When the SrO-ended SrTiO3 (001)–CuAu (101) interface is calculated with r2SCAN+rVV10, the interfacial separation is 2.60 Å.